First-principles data

r2SCAN meta-GGA run on TaMn3 in Fm-3m finished: density ρ = 9.63 g cm⁻³, energy relative to competing phases = 134 meV per atom, cohesive energy Ec = 4.34 eV atom⁻¹, DOS at the Fermi level = 0.79 per eV per atom